Computed values

## gaseous YCl2(NHtBu)⁺, doublet, rearranged, cation of: (tert-butylamido)dichloroyttrium
ωB97X-D3(BJ) results
distance between the closest pair of yttrium and chlorine atoms: 2.397 Å
distance between Y and N: 2.371 Å

## gaseous YCl3(NMe3)⁺, doublet, in loosely held pieces, cation of: trichloro(trimethylamine)yttrium
ωB97X-D3(BJ) results
distance between the closest pair of yttrium and chlorine atoms: 2.420 Å
distance between Y and N: 4.102 Å